At the revTPSS level, Ag (silver) [Im-3m] (remark: doubtful: it includes the strain energy of another functional's geometry) shows a total-energy difference E − E_R-3m of 31.28 meV atom⁻¹.
At the DFT (r2SCAN) level, Pb2SSe [Pmm2] (remark: doubtful: it includes the strain energy of another functional's geometry) shows a total-energy difference E − E_R-3m of 10.63 meV atom⁻¹.
According to MACE-MPA-0 (machine-learned potential), HfSnO4 [P21/c] has a total-energy difference E − E_R-3m of -118.7 meV atom⁻¹.
At the PET-OMat-S (machine-learned potential) level, ordered Si0.5Sn0.5 [Pm-3m] shows a total-energy difference E − E_R-3m of 243.6 meV atom⁻¹.
According to DFT (r2SCAN), In (indium) [C2/m] (remark: doubtful: it includes the strain energy of another functional's geometry) has a total-energy difference E − E_R-3m of 4.52 meV atom⁻¹.
At the DFT-LDA level, HfSnSe4 [Cmmm] (remark: doubtful: it includes the strain energy of another functional's geometry) shows a total-energy difference E − E_R-3m of -31.17 meV atom⁻¹.
At the rev-vdW-DF2 level, Sb [Pm-3m] (remark: doubtful: it includes the strain energy of another functional's geometry) shows a total-energy difference E − E_R-3m of 63.18 meV atom⁻¹.
At the revPBE+U level, Mg3ZnO4 [Cmmm] shows a total-energy difference E − E_R-3m of -2.43 meV atom⁻¹.